Calculated properties

Zn2GeSiN4 (space group Pc) (+3% biaxial strain in the (010) plane, other dimensions held) was studied in PBEsol, where its theoretical bandgap equals 2.24 eV. Within MACE-MPA-0 (machine-learned potential), YSc2Ga2N5 (space group R-3m) (remark: without LO-TO splitting) is found to have a top zone-centre optical mode of 587 cm^-1. Within PBE, hcp magnesium (space group #194) is found to have a density of states within about 0.2 eV of the Fermi energy of 0.427 states/eV per atom. CaSbO3 (space group #221) was studied in SevenNet-l3i5 (machine-learned potential), where its mean atomic volume equals 14.5 Å³ per atom. tin monoxide (space group #31) (+2.4% biaxial strain in the (010) plane, other dimensions held) was studied in rVV10, where its lowest optical phonon frequency at Γ (imaginary shown as negative) equals 94.29 cm^-1. Within revTPSS, ordered Sn0.5Si0.5O2 (space group #65) (+1.2% biaxial strain in the (010) plane) is found to have an energy relative to the unstrained structure of 5.476 meV per atom and an average in-plane stress (σxx + σyy)/2 (tensile > 0) of 8.280 GPa. B1 lead selenide was studied in PBE (remark: without LO-TO splitting), where its top zone-centre optical mode equals 32 cm^-1. In the lab, it shows a zone-centre TO phonon of 44 cm⁻¹ (NaCl type, 77 K). Within r2SCAN, ordered Na0.5Li2.5Bi (space group #156) is found to have a lowest optical phonon frequency at Γ (imaginary shown as negative) of 39.48 cm^-1. Within PBEsol, CuPt-ordered InP0.5As0.5 (space group #160) (+1% uniaxial strain along [0001]) is found to have a mean atomic volume of 26.9 Å³ per atom. RuBi2 (space group #58) (on the lattice of RuSb2) was studied in PBEsol, where its K0 equals 181 GPa. GeSn2N4 (space group #11) (-1% uniaxial strain along [001]) was studied in MACE-MPA-0 (machine-learned potential), where its energy relative to the unstrained structure equals 0.521 meV per atom and its stress along the uniaxial loading direction (positive for tension) equals -1.082 GPa. ordered In0.5Ga0.375Al0.125N (space group #6) was studied in GFN1-xTB (tight binding) (remark: without LO-TO splitting), where its top zone-centre optical mode equals 500 cm^-1. Within PBE, YScN2 (space group #2) is found to have a mean atomic volume of 13.2 Å³ per atom. ordered In0.25Al0.75N (space group #6) was studied in PBEsol, where its density ρ equals 4.501 g cm⁻³, its average nearest-neighbour interatomic distance equals 1.914 angstrom, its a equals 5.194 angstrom, its b lattice parameter equals 3.200 angstrom, its c equals 5.590 angstrom and its cell angle beta (conventional cell) equals 90.33 °. Within PBEsol, ScGaO3 (space group #12) (-1% uniaxial strain along [100]) is found to have an a of 12.67 angstrom, a b lattice parameter of 3.173 angstrom, a c of 5.959 angstrom, a density ρ of 4.615 g cm⁻³, an average nearest-neighbour interatomic distance of 1.888 angstrom and a shortest center-to-vertex distance in the O coordination polyhedron of 1.836 angstrom. Within HSE06, Cd2PI (space group #156) (-0.8% biaxial strain in the (0001) plane) is found to have a theoretical minimum vertical band gap of 0.697 eV. Na11Li3Ni2O9 (space group #1) was studied in PBE+U, where its mean atomic volume equals 13.3 Å³ per atom. Sn3S2 (space group P21/m) was studied in RPBE (remark: doubtful), where its density of states within about 0.2 eV of the Fermi energy equals 0.164 states/eV per atom. Within PBEsol, Cs2AgScF6 (space group #225) (on the lattice of Cs2AgGaF6) is found to have an arithmetic mean of the Voigt and Reuss shear moduli of 17.34 GPa, a Young's modulus E in the Hill approximation of 47.89 GPa, an elastic stiffness constant C11 of 97.84 GPa, an elastic stiffness constant C12 of 51.62 GPa and an elastic stiffness constant C44 of 14.29 GPa. Within PET-OMat-S (machine-learned potential), LiBaB3S6 (space group #9) (+1% biaxial strain in the (001) plane) is found to have an energy relative to the unstrained structure of 0.669 meV per atom and an average in-plane stress (σxx + σyy)/2 (tensile > 0) of 0.452 GPa. Within PBE, BaPbZr2O6 (space group #38) (at 6 GPa) is found to have a theoretical minimum vertical band gap of 3.841 eV. RuPt2NiSi4 (space group #6) was studied in WC, where its density of states within about 0.2 eV of the Fermi energy equals 0.354 states/eV per atom, its spin polarisation in the vicinity of the Fermi level equals -0.29 % and its largest local spin magnetic moment μ_spin equals 0.191 μB. MoVC2 (space group #164) was studied in PBEsol, where its density of states within about 0.2 eV of the Fermi energy equals 0.720 states/eV per atom, its mean carrier speed at the Fermi energy equals 3.102 10⁵ m/s, its ħω_p (directional average) equals 5.002 eV, its unscreened plasma energy in the basal plane equals 4.977 eV, its ωp ∥ c equals 5.053 eV and its product of resistivity and electron mean free path, averaged over directions equals 7.353 10⁻¹⁶ Ω m². Within PBE+U, Cu3Mn4BiO12 (space group Im-3) is found to have a total magnetic moment per atom of 0.80 Bohr magnetons per atom.